Simulation summary

Task: estimate the r²SCAN with spin–orbit coupling result for SrMnHfN3 (strontium manganese hafnium nitride) (space group P2_1/m, monoclinic).
Answer: Mn orbital moment for magnetization along [0.60 0 1] -0.001 μ_B

Task: estimate the r2SCAN meta-GGA result for the Sr-La-Cu compound SrLaCu (space group Pmma, orthorhombic).
Answer: net magnetization 0.00 μ_B/atom